Calculated properties

Task: estimate the GAM result for beta-PbO2 (P42/mnm).
Answer: calculated E<sub>LUMO</sub> − E<sub>HOMO</sub> 0.000 eV

Task: estimate the r2SCAN+SOC result for the (001) facet of Y<sub>4</sub>ScAs<sub>5</sub> (I4/m, no. 87) (8.5 Å film).
Answer: ionization potential (IP) 3.94 eV

Q: What does HISS give for the (10-10) surface of CuAuO2 (P63/mmc) (10.3 Å film)?
A: The calculated band gap E<sub>g</sub> is 0.00 eV.

Task: estimate the r2SCAN result for Pb at the Bi position (Pb<sub>Bi</sub>) (site 2 of 2) in SrBiO<sub>3</sub> (C2/c, no. 15) (1 in 8).
Answer: substitutional energy 0.55 eV

Task: estimate the PET-MAD-S 1.6 (machine-learned potential) result for Fr4NaLi3Te4 (I-42m).
Answer: polycrystalline transverse sound velocity 1.062 km/s and Debye temperature derived from elastic moduli 105.4 K

Task: estimate the PBEsol result for MnGa6 (Cmcm).
Answer: a 7.469 Å, lattice parameter b 6.452 Å and lattice constant c 8.880 Å

Task: estimate the HSE06 result for B at the C position (B<sub>C</sub>) (next to 2 Ti and 4 Zr) in ZrTi<sub>2</sub>C<sub>3</sub> (I4/mmm, no. 139) (1 in 15).
Answer: substitutional energy 1.47 eV

Task: estimate the mBEEF result for CrRh<sub>3</sub> (P6<sub>3</sub>/mmc, no. 194).
Answer: DOS near E<sub>F</sub> (about ±0.2 eV) 1.047 states/eV per atom, spin polarisation near the Fermi level 32.40 % and maximum site-projected spin moment 2.916 Bohr magnetons

Q: What does r2SCAN give for the (110) surface of V4MnAl (P4/mmm) (8.4 Å film)?
A: The surface energy σ is 2.48 J m-2.

Task: estimate the HSE12s result for the (100) facet of La<sub>5</sub>Ir<sub>2</sub>Zn<sub>5</sub> (C2/m, no. 12) (17.2 Å film).
Answer: WF 2.61 eV

Q: What does PBEsol give for the (100) facet of SnSe<sub>3</sub> (P2<sub>1</sub>/m, no. 11) (16.8 Å film)?
A: The ionization potential (IP) is 4.55 eV.

Task: estimate the HSEsol+SOC result for KGeTe<sub>3</sub> (P-1, no. 2).
Answer: effective mass of electrons 0.57 m₀

Task: estimate the HISS result for the (100) facet of Mg<sub>2</sub>ZnS<sub>2</sub>Se (Cmc2<sub>1</sub>, no. 36) (6.0 Å film).
Answer: E<sub>vac</sub> − E<sub>CBM</sub> 2.49 eV

Q: What does PET-OMat-S (machine-learned potential) give for TiNb<sub>5</sub>Co<sub>8</sub>Ag<sub>2</sub> (P2/m, no. 10)?
A: The ΔE<sub>f</sub> is -0.04 eV atom⁻¹.

Q: What does BEEF-vdW give for the (001) surface of IrCo8 (I4/mmm) (7.0 Å film)?
A: The DOS near E<sub>F</sub> (about ±0.2 eV) is 1.193 states/eV per atom, the spin polarisation near the Fermi level is -63.25 % and the maximum site-projected spin moment is 1.834 Bohr magnetons.

Task: estimate the PBEsol result for SrPtO<sub>3</sub> (Cmcm, no. 63).
Answer: ΔE<sub>f</sub> -1.61 eV atom⁻¹

Q: What does PBEsol+D3(BJ) give for a neutral vacant P site (Vac<sub>P</sub>) (site 1 of 3) in Ga<sub>6</sub>N<sub>2</sub>P<sub>3</sub>As (P3m1, no. 156) (36-atom cell)?
A: The maximum site-projected spin moment is 0.191 Bohr magnetons.

Q: What does LDA give for K<sub>2</sub>YScTe<sub>8</sub> (P422, no. 89)?
A: The average volume per atom is 31.2 Å³ per atom.

Q: What does vdW-DF3-opt2 give for a (0001) film of V2Ru (about 13 Å thick ({111} on the underlying cubic axes), with Cr for the outermost V)?
A: The calculated band gap E<sub>g</sub> is 0.00 eV.

Q: What does GW (G0W0@r2SCAN) give for Ca6HfS8 (Fm-3m)?
A: The calculated band gap E<sub>g</sub> is 4.15 eV.

Task: estimate the MN15-L result for Y10Sn3Te3 (P-62m).
Answer: DOS near E<sub>F</sub> (about ±0.4 eV) 0.757 states/eV per atom

Task: estimate the SCAN result for a neutral vacant Mg site (Vac<sub>Mg</sub>) in MgZr<sub>3</sub> (Pmmn, no. 59) (32-atom cell, Mg-rich) (remark: doubtful: it includes the strain energy of another functional's geometry).
Answer: formation energy E<sub>f</sub> 2.66 eV

Task: estimate the rev-vdW-DF2 result for Ta at the Hf position (Ta<sub>Hf</sub>) in GeHfO<sub>3</sub> (R3m, no. 160) (1 in 9).
Answer: total spin magnetic moment of the cell 0.999 Bohr magnetons and maximum site-projected spin moment 0.500 Bohr magnetons

Q: What does PBEsol give for the (10-10) facet of Ag<sub>5</sub>Al (P-62m, no. 189) (8.6 Å film)?
A: The calculated band gap E<sub>g</sub> is 0.00 eV.